First-principles data

InAl4P4Sb [Imm2], on the lattice of InAl4P4As / GGA-PBEsol / G_VRH: 34.55 GPa / Hill Young's modulus EH: 91.95 GPa / ν_VRH: 0.331 / longitudinal wave speed cL in a polycrystal: 6.193 km/s / polycrystalline shear wave velocity: 3.114 km/s / elastic Debye temperature θD: 372.0 K
Fe₂Co₉Pd intermetallic [No. 156] / EAM (force field) / G_VRH: 54.48 GPa / Hill Young's modulus EH: 147.5 GPa / elastic modulus C11: 236.6 GPa / elastic modulus C12: 152.2 GPa / elastic modulus C13: 108.1 GPa / elastic modulus C33: 306.9 GPa
Y₄NiGa₃ intermetallic [No. 44] / SevenNet-l3i5 (machine-learned potential) / G_VRH: 16.64 GPa / Hill Young's modulus EH: 46.15 GPa / ν_VRH: 0.387 / longitudinal wave speed cL in a polycrystal: 4.024 km/s / polycrystalline shear wave velocity: 1.729 km/s / elastic Debye temperature θD: 203.8 K
zinc thallium iron oxide (Zn₃TlFeO₆) [No. 160] / PET-OMat-S (machine-learned potential) / G_VRH: 42.79 GPa / Hill Young's modulus EH: 115.8 GPa / elastic modulus C11: 192.3 GPa / elastic modulus C12: 112.8 GPa / elastic modulus C13: 91.61 GPa / elastic modulus C33: 203.9 GPa
Ta₃W₂Nb intermetallic [No. 65] / PET-OMat-S (machine-learned potential) / G_VRH: 45.17 GPa / Hill Young's modulus EH: 126.6 GPa / ν_VRH: 0.401 / longitudinal wave speed cL in a polycrystal: 4.146 km/s / polycrystalline shear wave velocity: 1.685 km/s / elastic Debye temperature θD: 218.9 K
titanium tungsten cobalt silicide (TiWCo₂Si₄) [No. 10] / PET-OMat-S (machine-learned potential) / G_VRH: 79.04 GPa / Hill Young's modulus EH: 205.1 GPa / ν_VRH: 0.297 / longitudinal wave speed cL in a polycrystal: 6.142 km/s / polycrystalline shear wave velocity: 3.299 km/s / elastic Debye temperature θD: 464.0 K
Mg2Sn3O8 [C2/m] / r²SCAN / G_VRH: 55.41 GPa / Hill Young's modulus EH: 145.3 GPa / ν_VRH: 0.311 / longitudinal wave speed cL in a polycrystal: 6.079 km/s / polycrystalline shear wave velocity: 3.182 km/s
gallium aluminum arsenide (Ga₂AlAs₃) [No. 21] / PET-OMat-S (machine-learned potential) / G_VRH: 39.45 GPa / Hill Young's modulus EH: 97.59 GPa / ν_VRH: 0.237 / hardness (Vickers, empirical estimate): 5.957 GPa / longitudinal wave speed cL in a polycrystal: 5.008 km/s / polycrystalline shear wave velocity: 2.940 km/s
magnesium aluminum lead oxide (MgAl₂PbO₆) [No. 146], on the lattice of MgAl2GeO6 / r²SCAN / G_VRH: 133.9 GPa / Hill Young's modulus EH: 347.2 GPa / elastic modulus C11: 516.3 GPa / elastic modulus C12: 249.3 GPa / elastic modulus C13: 173.4 GPa
Ni5Ag4 [I4/mmm] / EAM (force field) / G_VRH: 31.42 GPa / Hill Young's modulus EH: 86.63 GPa / elastic modulus C11: 181.8 GPa / elastic modulus C12: 70.10 GPa / elastic modulus C13: 105.6 GPa / elastic modulus C33: 144.3 GPa
molybdenum ruthenium silicide (MoRu₅Si₄) [No. 123] / GGA-PBEsol / G_VRH: 122.1 GPa / Hill Young's modulus EH: 320.4 GPa / elastic modulus C11: 530.9 GPa / elastic modulus C12: 148.0 GPa / elastic modulus C13: 178.5 GPa / elastic modulus C33: 486.2 GPa
silver aluminum selenide (AgAlSe₂) [No. 84] / GGA-PBEsol / G_VRH: 4.94 GPa / Hill Young's modulus EH: 12.92 GPa / elastic modulus C11: 16.68 GPa / elastic modulus C12: 5.83 GPa / elastic modulus C13: 4.44 GPa
NiGeO₃ [No. 155], R32 order with 88% unlike pairs / PET-OMat-S (machine-learned potential) (remark: not the ground state) / G_VRH: 99.71 GPa / Hill Young's modulus EH: 255.1 GPa / max. Γ phonon freq. (computed cell): 687.1 cm⁻¹ / relative energy taking the R-3 atomic ordering with 25% unlike-species pairs as zero: 72.25 meV per atom / ν_VRH: 0.279 / longitudinal wave speed cL in a polycrystal: 7.328 km/s
potassium zinc tin selenide (K₂ZnSnSe₄) [No. 121] / SevenNet-0 (machine-learned potential) / G_VRH: 7.41 GPa / Hill Young's modulus EH: 19.52 GPa / elastic modulus C11: 25.92 GPa / elastic modulus C12: 12.80 GPa / elastic modulus C13: 8.17 GPa / elastic modulus C33: 53.80 GPa
C₃H₃P₇S₃ [No. 2] / rVV10 / G_VRH: 6.54 GPa / Hill Young's modulus EH: 17.02 GPa / ν_VRH: 0.300
TaRh6Al5 [Cmmm] / MACE-MPA-0 (machine-learned potential) (remark: doubtful: the cell is unstable against strain in DFT) / G_VRH: 61.30 GPa / Hill Young's modulus EH: 167.8 GPa / ν_VRH: 0.369 / longitudinal wave speed cL in a polycrystal: 5.649 km/s / polycrystalline shear wave velocity: 2.577 km/s / elastic Debye temperature θD: 358.9 K
barium yttrium aluminum oxide (BaYAlO₄) [No. 107] / SevenNet-l3i5 (machine-learned potential) / G_VRH: 66.57 GPa / Hill Young's modulus EH: 166.7 GPa / elastic modulus C11: 191.8 GPa / elastic modulus C12: 102.2 GPa / elastic modulus C13: 67.56 GPa / elastic modulus C33: 162.3 GPa
pyrite-type SiO₂ / AM05 / G_VRH: 228.8 GPa / Hill Young's modulus EH: 557.9 GPa / elastic modulus C11: 662.7 GPa / elastic modulus C12: 165.0 GPa / elastic modulus C44: 216.4 GPa [lab value: SiO2 (amorphous, fused quartz): Young's modulus = 73 GPa; SiO2 (amorphous, fused silica): shear modulus = 31.2 GPa (listed as c44 of the isotropic solid)]
paraelectric NbLiO₃ / GGA-PBEsol / G_VRH: 95.01 GPa / Hill Young's modulus EH: 236.0 GPa / elastic modulus C11: 281.2 GPa / elastic modulus C12: 71.04 GPa / elastic modulus C13: 99.86 GPa [lab value: NbLiO3 (R3c): shear modulus = 68 GPa, Young's modulus = 170 GPa]
magnesium tin selenide (MgSn₂Se₃) [No. 15] / MACE-MPA-0 (machine-learned potential) / G_VRH: 20.21 GPa / Hill Young's modulus EH: 52.97 GPa / max. Γ phonon freq. (computed cell): 187.3 cm⁻¹ / ΔE vs. Immm order: 2.949 meV per atom / ν_VRH: 0.311 / longitudinal wave speed cL in a polycrystal: 3.707 km/s
hafnium sulfide (HfS) [No. 194] / SevenNet-0 (machine-learned potential) / G_VRH: 60.24 GPa / Hill Young's modulus EH: 158.9 GPa / elastic modulus C11: 227.5 GPa / elastic modulus C12: 104.9 GPa / elastic modulus C13: 106.1 GPa / elastic modulus C33: 225.7 GPa
sodium lithium nickel hydride (Na₂LiNiH₆) [No. 225] / PET-OMat-S (machine-learned potential) / G_VRH: 31.31 GPa / Hill Young's modulus EH: 75.03 GPa / elastic modulus C11: 78.48 GPa / elastic modulus C12: 22.89 GPa / elastic modulus C44: 33.91 GPa / ν_VRH: 0.198
ZrMo₃ intermetallic [No. 225] / EAM (force field) / G_VRH: 92.75 GPa / Hill Young's modulus EH: 245.7 GPa / elastic modulus C11: 344.9 GPa / elastic modulus C12: 178.1 GPa / elastic modulus C44: 99.53 GPa / ν_VRH: 0.325
Fe₅CoNi₂ intermetallic [No. 139] / MEAM (force field) / G_VRH: 35.69 GPa / Hill Young's modulus EH: 100.7 GPa / elastic modulus C11: 205.4 GPa / elastic modulus C12: 203.1 GPa / elastic modulus C13: 159.1 GPa / elastic modulus C33: 231.0 GPa
AlTi₄W₅ intermetallic [No. 123] / GGA-PBEsol (remark: doubtful) / G_VRH: 54.71 GPa / Hill Young's modulus EH: 150.8 GPa / elastic modulus C11: 256.7 GPa / elastic modulus C13: 177.3 GPa / elastic modulus C33: 298.0 GPa / ν_VRH: 0.378
La₂SSe₂ [No. 12] / PET-MAD-S 1.6 (machine-learned potential) / G_VRH: 21.64 GPa / Hill Young's modulus EH: 54.01 GPa / ν_VRH: 0.248 / longitudinal wave speed cL in a polycrystal: 3.711 km/s / polycrystalline shear wave velocity: 2.148 km/s / elastic Debye temperature θD: 221.0 K
ScMnPd6 [P4/mmm] / GGA-PBEsol / G_VRH: 68.31 GPa / Hill Young's modulus EH: 181.2 GPa / elastic modulus C11: 226.7 GPa / elastic modulus C12: 146.2 GPa / elastic modulus C13: 147.0 GPa / elastic modulus C33: 227.7 GPa
La4PTe2Se [P2/m], on the lattice of La4PTe2S / MACE-MPA-0 (machine-learned potential) / G_VRH: 33.61 GPa / Hill Young's modulus EH: 86.09 GPa / ν_VRH: 0.281 / longitudinal wave speed cL in a polycrystal: 4.168 km/s / polycrystalline shear wave velocity: 2.302 km/s / elastic Debye temperature θD: 245.4 K
Zn₄SSe₂Te [No. 121] / PET-MAD-S 1.6 (machine-learned potential) / G_VRH: 29.16 GPa / Hill Young's modulus EH: 75.13 GPa / elastic modulus C11: 83.88 GPa / elastic modulus C12: 46.44 GPa / elastic modulus C13: 46.89 GPa / elastic modulus C33: 83.95 GPa
α-SnSe [Pnma] / r²SCAN+rVV10 / G_VRH: 18.99 GPa / Hill Young's modulus EH: 46.88 GPa / ν_VRH: 0.234 [lab value: shear modulus = 9.7 GPa (ultrasonic pulse echo), Young's modulus = 39 GPa (α), Poisson's ratio = 0.22 (α)]
cobalt palladium germanide (CoPd₃Ge₂) [No. 156] / PET-OMat-S (machine-learned potential) / G_VRH: 24.12 GPa / Hill Young's modulus EH: 68.36 GPa / elastic modulus C11: 201.8 GPa / elastic modulus C12: 175.1 GPa / elastic modulus C13: 108.9 GPa / elastic modulus C33: 134.3 GPa
MgAu8 [I4/mmm] / EAM (force field) / G_VRH: 26.11 GPa / Hill Young's modulus EH: 73.79 GPa / elastic modulus C11: 181.0 GPa / elastic modulus C12: 105.2 GPa / elastic modulus C13: 134.7 GPa / elastic modulus C33: 164.0 GPa